PET-MAD-S 1.6 (machine-learned potential) run on B11 CuTi (110) surface, 6.6 Å film finished: surface energy σ = 2.17 J m⁻²
PBEsol run on AgSe (110) surface (F4̄3m), 6.2 Å film finished: surface energy σ = 0.40 J m⁻²
revPBE run on fluorite-type NiSi₂ (110) surface, 3.8 Å film (remark: doubtful: it includes the strain energy of another functional's geometry) finished: surface energy σ = 1.11 J m⁻²
EAM (force field) run on Pt4Pd (C2/m), (100) surface, 4.0 Å film finished: surface energy σ = 2.41 J m⁻²
PBE run on chalcopyrite GaCuSe₂ (110) surface, 4.0 Å film finished: surface energy σ = 0.26 J m⁻²
PBE run on Hf₄ScN₅ (001) surface (I4/m), 6.8 Å film finished: surface energy σ = 1.44 J m⁻²
rev-vdW-DF2 run on In₃PAs₂ (100) surface (I4̄m2), 4.3 Å film (remark: doubtful: it includes the strain energy of another functional's geometry) finished: surface energy σ = 0.54 J m⁻²
PBE run on NaCl-type RbBr (110) surface, 12.4 Å film finished: surface energy σ = 0.19 J m⁻²